{"compound": "bulk AlAs (F-43m) in which 3.12% of the aluminum sites are occupied by germanium (impurity density 6.8×10²⁰ cm⁻³)", "system": "without spin-orbit coupling, periodic arrangement of neutral dopant atoms, undoped bulk r2SCAN cell dimensions", "method": "r²SCAN", "remark": "not checked against measurements", "projection of the CBM state onto Ge [%]": 4.0, "conduction-band-edge spin splitting ΔE_c (minority − majority) [eV]": 0.014}